Formula & Symmetry & Theory & Volume [Å³ per atom] \\
\hline
SrCaPd$_2$P$_2$ & Pmm2, #25 & vdW-DF2 & 23 \\
Ti3Nb2Cr2 & C2/m & DFT-HSE06 & 15 \\
Mg2NdSi2 & P4/mmm & SevenNet-0 (machine-learned potential) & 21 \\
Pb$_4$Hg$_4$Se$_7$S & P3m1, #156 & DFT-PBEsol & 29 \\
Sc2CrC2 & C2/m & MACE-MPA-0 (machine-learned potential) & 13 \\
Rb$_5$H$_3$Cl$_2$ & C2/m, #12 & DFT-HSE06 & 31 \\
BaSr$_3$Cu$_2$ & C2/m, #12 & DFT-r2SCAN & 40 \\
Mg$_4$SiGe & P4/mmm, #123 & vdW-DF & 23 \\
Rb$_2$HOBr & P2$_1$/m, #11 & PET-OMAD-S (machine-learned potential) & 26 \\
V4Cr2Mn3 & P-3m1 & DFT-r2SCAN & 12 \\
Ba4Bi2S & C2/m & DFT-HSE06 & 41 \\
Sr$_3$Au$_2$Al$_7$ & R$\bar{3}$m, #166 & DFT-PBEsol & 21 \\
In$_3$GaAl$_2$N$_6$ & C2, #5 & PET-OMat-S+D3(BJ) (machine-learned potential) & 13 \\
NbMo$_2$Pt & Ama2, #40 & DFT-r2SCAN & 16 \\
Nb$_8$InHgAl$_2$C$_4$ & Imm2, #44 & PET-OMat-S (machine-learned potential) & 15 \\
copper(I) antimonide & Pm$\bar{3}$m, #221 & MACE-MPA-0 (machine-learned potential) & 15 \\